Calculated properties

Zn4MgO5 (space group I-4m2) | MACE-MPA-0 (machine-learned potential) | shear modulus (Hill average): 43.05 GPa | Young's modulus (Hill average): 116.0 GPa | elastic constant C11: 204.1 GPa | elastic constant C12: 67.99 GPa | elastic constant C13: 111.8 GPa | elastic constant C33: 151.5 GPa